Simulation summary

Ge3Si [P6_3mc], aluminum dopant on a germanium site (Al_Ge) (next to 1 Ge and 3 Si), 16.7% Al-doped, under -1.6% (0001) epitaxial strain | PBE0 (remark: doubtful: the step to a band edge, which was taken from another method's bands, may not hold here) | calculated E_LUMO − E_HOMO: 0.000 eV
Fe2CoPd(110) slab [P4/mmm], 7.8 Å thick film | DFT-LDA (remark: doubtful: it includes the strain energy of another functional's geometry) | surface energy per unit area: 2.7 J/m²
HfZrC2 [R-3m], neutral zirconium antisite on the hafnium site (Zr_Hf), simulation box of 28 atoms | DFT (PBE) | average outward movement of the atoms coordinating the defect site: 0.011 angstrom | maximum host-atom displacement Δr_max: 0.011 angstrom
Hf3ZrS5Se3 [Pm], 2D sheet, layer count 2 | r2SCAN+D3(BJ) | directionally averaged hole effective mass (harmonic mean): 0.227 m_0
B20 CoSi [P213], (001) surface, 17.7 Å film | rVV10 (remark: doubtful: it includes the strain energy of another functional's geometry) | surface energy per unit area: 2.1 J/m²
Mo3Ag2 [C2/m], (100) surface, 13.6 Å film | rev-vdW-DF2 | workfunction: 4.4 eV
PbGeSi14 [P-42m] | DFT (PBE) | unit-cell parameter a: 5.584 angstrom | c-axis length: 11.13 angstrom
SnGeBi4S8 [C2/m], 2D sheet, number of layers: 1 | rVV10 | electron affinity: 5.4 eV